crystal  space group  system  theory  energy of substitution [eV]
Ba2 N2 Ru1  I4/mmm  La-for-Ba substitution (La(Ba)), 1 in 10  PET-MAD-S 1.6 (machine-learned potential)  -1.0